Crystal, Symmetry, Functional, Remark, Enthalpy of formation [eV atom⁻¹], measured
Mo3CsS3, #176, r²SCAN+rVV10, doubtful: it includes the strain energy of another functional's geometry, -0.99, -
Al2GaTi3, #12, GGA-PBEsol, -, -0.45, -
Al4AgYGe2, #166, GGA-PBEsol, -, -0.30, -
ReB2-type ruthenium diboride, #194, r²SCAN, -, -0.29, -
In3Se2S2, Imma, GGA-PBEsol, -, -0.49, -
Zn4PtLa5, #123, GGA-PBEsol, -, -0.42, -
Pd3Au4, #71, LDA, doubtful: it includes the strain energy of another functional's geometry, -0.06, -
Pt3W2ReHf6, #65, r²SCAN, -, -0.65, -
Ag2F5, #15, HSE06, doubtful: it includes the strain energy of another functional's geometry, -0.86, -
HgKCsTe, #93, MACE-MPA-0 (machine-learned potential), -, -0.77, -
AgNbHf2, #123, OFR2, doubtful: it includes the strain energy of another functional's geometry, -0.01, -
ReSeTe, #216, r²SCAN, -, -0.31, -
AlPd3, #140, r²SCAN-L, doubtful: it includes the strain energy of another functional's geometry, -0.60, -
CsHO, #62, HSE06, -, -1.29, CsHO (Cmcm): formation enthalpy = -417.2 kJ/mol (298 K)
Al2CuNiRu, #107, HSE06, doubtful: it includes the strain energy of another functional's geometry, -0.58, -
La2YAg6Al6, Fmmm, HSE06, -, -0.35, -
Sb2CrS6, #12, BEEF-vdW, doubtful: it includes the strain energy of another functional's geometry, -0.34, -
Sc8CS4, #166, MACE-MPA-0 (machine-learned potential), -, -1.28, -
ordered Zr0.5Ti1.5VC3, #12, BLYP, doubtful: it includes the strain energy of another functional's geometry, -0.81, -
Ag2GeS2Se, Cmc21, r²SCAN+D3(BJ), -, -0.30, -
Ga5InSb3As3, #25, PET-MAD-S 1.6 (machine-learned potential), -, -0.30, -
ordered MgAs1.75P0.25, #1, vdW-DF-cx, doubtful: it includes the strain energy of another functional's geometry, -0.25, -
HgPbGe4Se4Te2, Cm, r²SCAN, doubtful: it includes the strain energy of another functional's geometry, -0.16, -
Ti3Nb3GeSi2, P-62m, MACE-MPA-0 (machine-learned potential), -, -0.66, -